C-type Gd2O3, rhodium at the gadolinium position (site 1 of 2), 1/16 substitution | GGA-PBEsol | net spin magnetisation per cell: 105 Bohr magnetons | maximum local spin moment: 6.847 Bohr magnetons